Task: estimate the transition-state theory on optB88-vdW//r2SCAN+rVV10 result for bis(cyclopentadienyl)cobalt adsorbed on a full inhibitor layer of acetic acid (bound by AcOH + OH* → C2H3O2* + H2O; 3.4 per nm²), less one molecule per cell, on amorphous SiO2 with 4.1 OH per 100 Å² of surface (surface cell area 1.45 nm²) (remark: not checked against measurements; one patch of a glass that a learned potential made; the slab has a lower form; with estimated vibrations).
Answer: activation energy of non-dissociative desorption at 250 °C (Arrhenius) 0.72 eV, decadic logarithm of the molecular desorption rate constant in s⁻¹ at 150 °C 7.5, decadic logarithm of the molecular desorption rate constant in s⁻¹ at 250 °C 9.2 and decadic logarithm of the molecular desorption rate constant in s⁻¹ at 350 °C 10.3